Compound, System, Method, Remark, Result
gaseous GeCl(OH), name: chloro(hydroxo)germanium, G0W0@ωB97X-D3(BJ)//ωB97X-D3(BJ), -, "IE of occupied level 1, numbered from the top with degenerate levels merged 10.7 eV; IE of occupied level 2, numbered from the top with degenerate levels merged 11.8 eV; IE of occupied level 3, numbered from the top with degenerate levels merged 12.8 eV; IE of occupied level 4, numbered from the top with degenerate levels merged 13.1 eV; IE of occupied level 5, numbered from the top with degenerate levels merged 15.7 eV; IE of occupied level 6, numbered from the top with degenerate levels merged 18.5 eV"
gaseous MoCl2(OEt), name: dichloro(ethoxo)molybdenum, G0W0@ωB97X-D3(BJ)//ωB97X-D3(BJ), not checked against measurements, "IE of occupied level 1, numbered from the top with degenerate levels merged 8.7 eV; IE of occupied level 2, numbered from the top with degenerate levels merged 8.7 eV; IE of occupied level 3, numbered from the top with degenerate levels merged 9.2 eV; IE of occupied level 4, numbered from the top with degenerate levels merged 11.3 eV; IE of occupied level 5, numbered from the top with degenerate levels merged 11.7 eV; IE of occupied level 6, numbered from the top with degenerate levels merged 11.8 eV"
gaseous SeCl(NMe2), name: chloro(dimethylamido)selenium, G0W0@ωB97X-D3(BJ)//ωB97X-D3(BJ), -, "IE of occupied level 1, numbered from the top with degenerate levels merged 8.9 eV; IE of occupied level 2, numbered from the top with degenerate levels merged 9.7 eV; IE of occupied level 3, numbered from the top with degenerate levels merged 11.3 eV; IE of occupied level 4, numbered from the top with degenerate levels merged 12.0 eV; IE of occupied level 5, numbered from the top with degenerate levels merged 12.6 eV; IE of occupied level 6, numbered from the top with degenerate levels merged 13.8 eV"
gaseous OsOF3, name: trifluorooxoosmium, G0W0@ωB97X-D3(BJ)//ωB97X-D3(BJ), not checked against measurements, "IE of occupied level 1, numbered from the top with degenerate levels merged 11.2 eV; IE of occupied level 2, numbered from the top with degenerate levels merged 11.6 eV; IE of occupied level 3, numbered from the top with degenerate levels merged 11.6 eV; IE of occupied level 4, numbered from the top with degenerate levels merged 14.5 eV; IE of occupied level 5, numbered from the top with degenerate levels merged 15.1 eV; IE of occupied level 6, numbered from the top with degenerate levels merged 15.5 eV"
gaseous Ir(allyl)(CO)3, name: (allyl)tricarbonyliridium, G0W0@ωB97X-D3(BJ)//ωB97X-D3(BJ), not checked against measurements, "IE of occupied level 1, numbered from the top with degenerate levels merged 8.0 eV; IE of occupied level 2, numbered from the top with degenerate levels merged 9.2 eV; IE of occupied level 3, numbered from the top with degenerate levels merged 9.3 eV; IE of occupied level 4, numbered from the top with degenerate levels merged 10.2 eV; IE of occupied level 5, numbered from the top with degenerate levels merged 10.5 eV; IE of occupied level 6, numbered from the top with degenerate levels merged 11.6 eV"
gaseous InMe2(dmp), name: (3-dimethylaminopropyl)dimethylindium (DADI), G0W0@ωB97X-D3(BJ)//ωB97X-D3(BJ), -, "IE of occupied level 1, numbered from the top with degenerate levels merged 8.2 eV"
gaseous InMe2(OiPr), name: isopropoxodimethylindium, G0W0@ωB97X-D3(BJ)//ωB97X-D3(BJ), -, "IE of occupied level 1, numbered from the top with degenerate levels merged 9.3 eV"
gaseous SnF4(SMe2), name: (dimethyl sulfide)tetrafluorotin, G0W0@ωB97X-D3(BJ)//ωB97X-D3(BJ), -, "IE of occupied level 1, numbered from the top with degenerate levels merged 11.3 eV"